Computed values

With DFT (r2SCAN), we obtain for a Ge-on-La substitution adjacent to a F-on-O substitution in A-type lanthanum oxide (charge state +2, at the O site with 6 La neighbors at 2.73 Å) (remark: such values missed their lab check, which had only other elements) a La 3d ΔBE (initial state, defective minus perfect crystal, 2-atom average at 2.9 Å from the defect center) of 0.47 eV, a La 3d ΔBE (initial state, defective minus perfect crystal, 2-atom average at 3.3 Å from the defect center) of 0.28 eV, a lanthanum 3d initial-state core-level shift (CLS) in binding energy with respect to the pristine crystal, for the one atom with the lower value among 2 inequivalent types 4.2 Å from the center of the defect of 0.18 eV, a La 3d BE(defective) − BE(pristine), initial state only, single atom, higher-valued of 2 kinds of site at 4.2 Å from the defect centre of 0.29 eV and a La 3d ΔBE (initial state, defective minus perfect crystal, 2-atom average at 5.0 Å from the defect center) of 0.37 eV.